Computed values

detailed balance with unit sticking on rev-vdW-DF2 predicts that SiI2 adsorbed on Mo(111) (remark: this method missed its lab check on binding energies) has a log10 of the desorption rate constant in s⁻¹ at 200 °C of -25.4, a log10 of the desorption rate constant in s⁻¹ at 300 °C of -18.1 and a log10 of the desorption rate constant in s⁻¹ at 400 °C of -12.9.
detailed balance with unit sticking on optB88-vdW//rev-vdW-DF2 predicts that Al(C₂H₅)₂I on the Al/Sc-terminated (111) surface of Al₃Sc (remark: the same calculation in rev-vdW-DF2 missed its lab check on binding energies; an adsorbate has partly split; some starts fell apart, so it may be short-lived) has a log10 of the desorption rate constant in s⁻¹ at 200 °C of -3.1, a log10 of the desorption rate constant in s⁻¹ at 300 °C of 0.6 and a log10 of the desorption rate constant in s⁻¹ at 400 °C of 3.1.